tetragonal LiScSe₂ (I4₁/amd) was studied in r2SCAN+rVV10, where its atomic volume equals 20.2 Å³/atom.